Calculated properties

formula	symmetry	case	method	remark	energy of substitution [eV]
ScInGa2O6	Cm	S replacing O (S_O) (next to 3 Ga), sublattice concentration 1/18	MACE-MPA-0 (machine-learned potential)	-	2.0
V	Im-3m	substitutional Li impurity (Li_V), sublattice concentration 1/32	r²SCAN+D3(BJ)-ATM	-	1.8
monoclinic ZrO2	P21/c	Na substituting for Zr, 1 in 8	r²SCAN+rVV10	-	12.2
In5GaSb6	Cm	Bi replacing Sb (Bi_Sb) (site 4 of 6), sublattice concentration 1/18	r2SCAN	-	0.4
Ti	P6/mmm	substitutional Mn impurity (Mn_Ti) (11-fold site), sublattice concentration 1/36	HSE06	-	1.7
TaPd	P4/nmm	Be replacing Pd (Be_Pd), sublattice concentration 1/16	HSE06	-	1.3
AgCd2GaS2Se2	Pm	Ge replacing Ga (Ge_Ga), sublattice concentration 1/4	HSE06	-	1.4
Al4Zr2C5	R-3m	Bi replacing Zr (Bi_Zr), sublattice concentration 1/6	r2SCAN	-	7.3
WO3	Pbcm	S replacing O (S_O) (site 1 of 3), sublattice concentration 1/24	HSE06	-	3.9
ScInGaN3	C2/m	Al replacing Ga (Al_Ga) (site 1 of 2), sublattice concentration 1/4	HSE06	doubtful: it includes the strain energy of another functional's geometry	-2.1
MgPd2Cu	I4/mmm	Cd replacing Pd (Cd_Pd) (site 1 of 2), sublattice concentration 1/16	HSE06	doubtful: it includes the strain energy of another functional's geometry	1.1
Ba8AuN2	P-1	C replacing N (C_N), sublattice concentration 1/6	HSE06	-	3.2
Ag3SbTe4	Pmn21	Sn substituting for Sb, 1 in 4	PBEsol	-	-0.7
Ga2AlP2As	P3m1	S substituting for P (site 3 of 4), 1 in 12	SG4	-	0.5
D022 TaAl3	I4/mmm	Pt replacing Al (Pt_Al) (site 2 of 2), sublattice concentration 1/27	SevenNet-0 (machine-learned potential)	-	-1.9
CuSi2P3	Cc	As substituting for P (site 2 of 3), 1 in 18	SevenNet-l3i5+D3(BJ) (machine-learned potential)	-	0.5
Fe13Ge3	Pm-3m	Mg substituting for Fe (site 2 of 4), 1 in 26	r2SCAN	-	1.3
Sr4IrO6	R-3c	Ag replacing Ir (Ag_Ir), sublattice concentration 1/4	r2SCAN	doubtful	2.5
AgBC4N4	P-43m	Pt replacing B (Pt_B), sublattice concentration 1/4	WC	doubtful: it includes the strain energy of another functional's geometry	2.8
Ni5CuGe2	Pbam	Si replacing Ge (Si_Ge), sublattice concentration 1/8	HSE06	-	-0.5
tetradymite (Bi2Te2S)	-	P replacing Te (P_Te), sublattice concentration 1/14	rVV10	-	1.4
VIrCoGa	F-43m	Pd replacing Co (Pd_Co), sublattice concentration 1/8	PET-OMat-S (machine-learned potential)	-	0.2
Ga6P5As	P31m	Si replacing P (Si_P) (site 2 of 2), sublattice concentration 1/15	r²SCAN+D3(BJ)-ATM	doubtful	2.0
Sn3As2Se6	P-3	Sb replacing Sn (Sb_Sn) (6-fold site), sublattice concentration 1/9	MS-PBEl	doubtful: it includes the strain energy of another functional's geometry	1.2